DFT-HSE06 predicts that Ti4CoAl3 (Cm) has a volume of 15 Å^3/atom.
PET-OMat-S (machine-learned potential) predicts that Fe2Ni9Cu (P4/mmm) has a C44 of 130.2 GPa, a Poisson's ratio (Voigt–Reuss–Hill average) of 0.283, a longitudinal wave velocity of the polycrystalline aggregate of 5.843 km/s, a polycrystalline transverse sound velocity of 3.216 km/s and a Debye temperature ΘD from the average sound velocity of 480.1 K.
Stillinger-Weber (force field) gives Cd6S2Se3Te (Cm) ((001) biaxial strain, ε = -1.6%) an E_strain of 4.692 meV/atom and a mean in-plane stress (negative in compression) of -1.729 GPa.
DFT (LDA) predicts that NpAl3 (Pm-3m) (remark: not the ground state) has a net magnetic moment μ of 0.9 μ_B/atom.